{"formula": "magnesium vanadium hydride (MgV₅H₆)", "sg": "C2/m, No. 12", "xc": "r²SCAN", "density [g/cm³]": 4.49, "energy above competing phases [meV/atom]": 53, "cohesive energy [eV/atom]": 3.45, "states at Fermi level [per eV per atom]": 0.20}
{"formula": "w-aluminium nitride", "xc": "r2SCAN, static, by perturbation theory", "powder-averaged static d [pm/V]": 1.56, "largest static d for like polarisations [pm/V]": 3.64}
{"formula": "GaNHF", "sg": "P3m1", "xc": "r2SCAN+rVV10", "density [g/cm³]": 4.27, "energy above competing phases [meV/atom]": 16, "cohesive energy [eV/atom]": 4.15}
{"formula": "α-germanium(II) selenide", "experiment": "density 5.6 g/cm³ (orthorhombic, 298 K), cohesive energy 642 kJ/mol (heats of formation)", "xc": "r2SCAN+rVV10", "density [g/cm³]": 5.37, "energy above competing phases [meV/atom]": 24, "cohesive energy [eV/atom]": 3.60}
{"formula": "intermetallic MgPd₂In", "sg": "Fm3̄m, No. 225", "xc": "r²SCAN", "net magnetic moment [μB per atom]": 0.00}
{"formula": "stannous selenide", "sg": "Ama2, No. 40", "experiment": "SnSe (orthorhombic, Pnma): hole mass 0.15 m_e (density-of-states)", "xc": "r²SCAN", "hole mass in the heaviest direction [mₑ]": 1.62, "holes' distance to the next band at their edge [eV]": 1.26, "electrons' least distance to the next band, among the states near their edge [eV]": 2.25, "holes' least distance to the next band, among the states near their edge [eV]": 0.69, "mean mass of the heavier carrier [mₑ]": 0.30}
{"formula": "Ba₄H₄ICl₃", "sg": "P4mm, No. 99", "xc": "DD-r2SCANH with spin-orbit coupling", "computed band gap [eV]": 5.25}
{"formula": "silver bismuth telluride (AgBi₅Te₈)", "sg": "C2/m, No. 12", "xc": "r2SCAN+rVV10", "formation energy [eV per atom]": -0.22}